Simulation summary

a Si dangling bond (backed by three O) with Sb in place of the Si near the interface of SiO2 on Si0.75Ge0.25(110) strained to Si, 4.3 Å into the amorphous SiO2 from interface 2; r2SCAN meta-GGA (remark: one site in one model; not checked against measurements); passivation reaction energy (negative if exothermic) exchanging atoms with rhombohedral Sb and Si (Fermi level at mid-gap of Si0.75Ge0.25): 1.65 eV